Computed values

Formula & Symmetry & Case & Method & Remark & Result & experiment \\
\hline
MoSiC$_2$ & P$\bar{4}$m2, tetragonal & at 5 GPa & LDA & - & electronic DOS in a window of about ±0.2 eV centered on the Fermi energy 0.673 states/eV per atom; average Fermi velocity 3.926 10⁵ m/s & - \\
ordered NbReS$_{2.5}$Te$_{1.5}$ & P3m1, trigonal & -1% equibiaxial strain in (0001) & BEEF-vdW & - & volume per atom 21 A^3/atom & - \\
MgSnH$_6$ & P312, trigonal & - & PET-MAD-S 1.6 (machine-learned potential) & - & compression modulus 32 GPa & - \\
VSn$_3$S$_7$Se & P3m1, trigonal & (0001)-plane biaxial strain: -3%, cell clamped out of plane & PBEsol+DMFT & - & max. long-lived d moment (PM state) 1.097 μB; largest instantaneous d-shell magnetic moment 1.972 μB; quasiparticle mass renormalisation 1.987 & - \\
zircon-type LuCrO$_4$ & - & ferromagnetic configuration & r²SCAN & - & formation enthalpy -2.8 eV atom⁻¹ & - \\
V$_2$Pt$_3$ & Immm, orthorhombic & at 6 GPa & BEEF-vdW & - & calculated band gap 0.0 eV & - \\
BaCaCuZn4Ge3 & P-4m2 & +3% biaxial strain in the (001) plane, other dimensions held & r²SCAN & - & average nearest-neighbor distance 2.727 Å; d$_{min}$(Zn–first shell) 2.485 Å; maximum first-shell bond length around zinc 2.772 Å & - \\
ordered Cd$_{0.75}$Hg$_{0.25}$Te & Fmm2, orthorhombic & uniaxial strain ε = -0.75% along [110] & r²SCAN & - & calculated band gap 0.7 eV & Cd0.75Hg0.25Te (alloy, F-43m): optical gap 1.15 eV (film, electrodeposited as x = 0.72, annealed at 300 C with Hg loss, optical absorption) \\
Cd3SnTe4 & Pm-3m & +1.5% shear strain between [110] and [001] & HSE & - & calculated band gap 0.0 eV & - \\
FeCo$_4$Cu$_3$ & Pmmm, orthorhombic & - & PBEsol+DMFT & - & max. long-lived d moment (PM state) 2.191 μB; largest instantaneous d-shell magnetic moment 2.550 μB & - \\
FeIr$_2$ & P$\bar{3}$m1, trigonal & ↑↑ spin arrangement & HSE & - & calculated band gap 0.0 eV & - \\
Ti$_3$WO$_8$ & Immm, orthorhombic & - & PET-OMat-S (machine-learned potential) & - & volume per atom 11 A^3/atom & - \\
Hf$_3$S$_5$Te & P3m1, trigonal & - & optB88-vdW & doubtful: it includes the strain energy of another functional's geometry & formation enthalpy -1.7 eV atom⁻¹ & - \\
Ga$_3$In$_4$As$_4$Sb$_3$ & R3m, rhombohedral & -2% equibiaxial strain in (0001) & MACE-MPA-0 (machine-learned potential) & - & volume per atom 29 A^3/atom & - \\
NbNi$_2$Pt$_3$Al$_2$ & P3m1, trigonal & - & PET-OMat-S (machine-learned potential) & - & formation enthalpy -0.6 eV atom⁻¹ & - \\
C$_9$H$_7$P$_3$ & P$\bar{1}$, triclinic & +2% equibiaxial strain in (001) & PBEsol+D3 & - & calculated direct band gap 1.342 eV & - \\
Li$_2$CaAsP & I4mm, tetragonal & - & SCAN+rVV10 & - & volume per atom 18 A^3/atom & - \\
Ru$_2$Co$_2$Cu & I4mm, tetragonal & - & r²SCAN & doubtful & elastic stiffness coefficient c$_{44}$ 159.4 GPa; ν$_H$ 0.304; longitudinal wave velocity of the polycrystalline aggregate 5.708 km/s; polycrystalline transverse sound velocity 3.029 km/s; Debye temperature from elastic wave velocities 438.0 K & - \\
MnIr$_4$CuCd$_2$ & P4/mmm, tetragonal & - & r²SCAN & doubtful: two programs disagree under PBEsol & mass per unit volume 15.22 g/cc & - \\
YGa & Cmcm, orthorhombic & uniaxial strain ε = +1% along [100] & GGA-PBEsol & - & electronic DOS in a window of about ±0.2 eV centered on the Fermi energy 0.838 states/eV per atom; average Fermi velocity 3.020 10⁵ m/s; total energy per atom referenced to zero strain 0.505 meV/atom; axial stress under uniaxial loading (tensile positive) 0.765 GPa & - \\
RhNi$_7$ & Fm$\bar{3}$m, cubic & - & HSE & doubtful: it includes the strain energy of another functional's geometry & formation enthalpy -0.1 eV atom⁻¹ & - \\
SeO3 & Cmcm & at 2 GPa & HSE06+D3 & - & electron effective mass m* 0.61 mₑ & - \\
NaBiW$_2$O$_8$ & C2/m, monoclinic & - & r²SCAN & - & directionally averaged hole effective mass (harmonic mean) 1.303 mₑ & - \\
HfCo4Ge3 & I4/mmm & - & r²SCAN & doubtful: it relaxed to a cell whose proportions differ from the given one's by over 8% & compression modulus 178 GPa & - \\